VBO4 (space group No. 164) was studied in a learned potential, which relaxed it where DFT didn't, where its volume, as a learned potential alone relaxes it equals 14.21 Å³ per atom, its formation energy, as a learned potential alone relaxes it equals -2.386 eV per atom and its energy above rivals, as a learned potential alone relaxes it equals 91 meV per atom.
spinel silver molybdate was studied in derived from the RPA on the volume (on PBEsol's orbitals), where its density by the RPA equals 6.11 g/cm³. When it is measured, the density is 6.18 g/cm³.
Within r²SCAN+rVV10, α-titanium trichloride (remark: the magnetic order is undecided) is found to have a largest atomic moment of 0.80 μB, a magnetisation of 0.12 T and a lead of parallel spins over the best other order of 1 meV per magnetic atom.
CuOsO3 (space group No. 12) was studied in DFT-r2SCAN, where its largest atomic moment equals 1.07 μB, its magnetisation equals 0.00 T and its lead of parallel spins over the best other order equals -154 meV per magnetic atom.